Simulation summary

| crystal | space group | system | theory | remark | result |
|---|---|---|---|---|---|
| IrTe<sub>6</sub>V<sub>2</sub> | C2/m | - | PBEsol+DMFT | - | largest lasting moment of a d shell in the paramagnet 1.795 μB; largest instantaneous moment of a d shell 2.437 μB; mass enhancement of the quasiparticles 3.643 |
| Hf<sub>2</sub>N<sub>8</sub>Ti<sub>5</sub>Zr | R3m | Cr<sub>Ti</sub> defect (site 4 of 5), 6.67% Cr doping | PBEsol+DMFT | - | largest lasting moment of a d shell in the paramagnet 1.672 μB; largest instantaneous moment of a d shell 2.310 μB |
| kotulskite (PdTe) | - | V<sub>Pd</sub><sup>0</sup> defect, simulation box of 32 atoms | PBEsol+DMFT | - | largest lasting moment of a d shell in the paramagnet 0.032 μB; largest instantaneous moment of a d shell 0.768 μB |
| rock salt InP | Fm-3m | Ni<sub>In</sub> defect, 1 out of 16 | PBEsol+DMFT | - | largest lasting moment of a d shell in the paramagnet 0.048 μB; largest instantaneous moment of a d shell 1.047 μB |
| MoCo5Pt6 | Immm | - | PBEsol+DMFT | - | largest lasting moment of a d shell in the paramagnet 1.524 μB; largest instantaneous moment of a d shell 1.857 μB; mass enhancement of the quasiparticles 2.861 |
| Al<sub>5</sub>Rh | I4/mcm | - | PBEsol+DMFT | - | largest lasting moment of a d shell in the paramagnet 0.000 μB; largest instantaneous moment of a d shell 1.110 μB |
| Fe2Co3 | R-3m | (0001) surface, 12.1 Å film | PBEsol+DMFT | - | largest lasting moment of a d shell in the paramagnet 2.400 μB; largest instantaneous moment of a d shell 2.671 μB |
| Ca<sub>5</sub>MnP<sub>4</sub> | Cm | - | PBEsol+DMFT | not the ground state | largest lasting moment of a d shell in the paramagnet 4.638 μB; largest instantaneous moment of a d shell 4.680 μB |
| TiHg | P4/mmm | - | PBEsol+DMFT | - | largest lasting moment of a d shell in the paramagnet 0.693 μB; largest instantaneous moment of a d shell 1.829 μB; mass enhancement of the quasiparticles 1.749 |
| (100)-oriented Ni<sub>2</sub>P<sub>2</sub>Sr surface | I4/mmm | 11.7 Å thin film | PBEsol+DMFT | - | largest lasting moment of a d shell in the paramagnet 0.070 μB; largest instantaneous moment of a d shell 1.005 μB; mass enhancement of the quasiparticles 1.205 |
| La2Cu2O5 | Pbam | (100) surface, 5.4 Å film | PBEsol+DMFT | - | largest lasting moment of a d shell in the paramagnet 0.186 μB; largest instantaneous moment of a d shell 0.922 μB; mass enhancement of the quasiparticles 1.240 |
| CoAsS | Pca21 | - | PBEsol+DMFT | - | largest lasting moment of a d shell in the paramagnet 0.000 μB; largest instantaneous moment of a d shell 1.326 μB |
| Co<sub>4</sub>CrFe | P-1 | - | PBEsol+DMFT | - | largest lasting moment of a d shell in the paramagnet 0.604 μB; largest instantaneous moment of a d shell 2.059 μB; mass enhancement of the quasiparticles 1.597 |
| CoGe<sub>4</sub>Ni<sub>3</sub>Y<sub>2</sub> | P-4m2 | - | PBEsol+DMFT | - | largest lasting moment of a d shell in the paramagnet 0.484 μB; largest instantaneous moment of a d shell 1.473 μB; mass enhancement of the quasiparticles 1.436 |
| Co<sub>3</sub>Pd<sub>2</sub>Pt | P3m1 | Zn<sub>Pd</sub> defect (site 1 of 2), 25% Zn doping | PBEsol+DMFT | - | largest lasting moment of a d shell in the paramagnet 1.809 μB; largest instantaneous moment of a d shell 1.958 μB |
| DyGeTi | - | (001) film, film thickness ~8 Å | PBEsol+DMFT | - | largest lasting moment of a d shell in the paramagnet 0.387 μB; largest instantaneous moment of a d shell 1.658 μB; mass enhancement of the quasiparticles 1.372 |
| (11-20)-oriented CoFeNi<sub>2</sub> surface | P-3m1 | 3.7 Å thin film | PBEsol+DMFT | - | largest lasting moment of a d shell in the paramagnet 2.745 μB; largest instantaneous moment of a d shell 2.892 μB |
| Ca<sub>2</sub>Cl<sub>2</sub>NiO<sub>10</sub>Te<sub>4</sub> | P-1 | - | PBEsol+DMFT | - | largest lasting moment of a d shell in the paramagnet 1.849 μB; largest instantaneous moment of a d shell 1.891 μB |
| 413 MAX phase AlN<sub>3</sub>Ti<sub>4</sub> | - | B<sub>N</sub> defect (site 2 of 2), 16.7% B doping | PBEsol+DMFT | - | largest lasting moment of a d shell in the paramagnet 0.105 μB; largest instantaneous moment of a d shell 1.553 μB |
| RuZr<sub>4</sub> | I4/m | Ru<sub>Zr</sub><sup>0</sup> defect, simulation box of 25 atoms | PBEsol+DMFT | - | largest lasting moment of a d shell in the paramagnet 0.092 μB; largest instantaneous moment of a d shell 1.542 μB |
| ScRhGe | Pnma | Hf substituting for Sc, 1 in 8 | PBEsol+DMFT | - | largest lasting moment of a d shell in the paramagnet 0.062 μB; largest instantaneous moment of a d shell 1.200 μB |
| Heusler Co2MnGa | Fm-3m | - | PBEsol+DMFT | - | largest lasting moment of a d shell in the paramagnet 3.238 μB; largest instantaneous moment of a d shell 3.460 μB |
| Co<sub>3</sub>Ni<sub>4</sub>Pd | R3m | Cu<sub>Ni</sub> defect (site 2 of 4), 25% Cu doping | PBEsol+DMFT | - | largest lasting moment of a d shell in the paramagnet 1.260 μB; largest instantaneous moment of a d shell 1.761 μB |
| CFKMnO<sub>3</sub> | P-6c2 | Cr<sub>Mn</sub> defect, 1 out of 6 | PBEsol+DMFT | not the ground state | largest lasting moment of a d shell in the paramagnet 4.881 μB; largest instantaneous moment of a d shell 4.893 μB |